Crystal & Space group & Case & Theory & S at carrier concentration 1e+18 cm⁻³ and T = 300 K [μV/K] & S at carrier concentration 1e+19 cm⁻³ and T = 300 K [μV/K] & S at carrier concentration 1e+20 cm⁻³ and T = 300 K [μV/K] \\
\hline
tetragonal HgBeS2 & I-42d & electrons as charge carriers & r2SCAN + SOC & -318 & -140 & -40 \\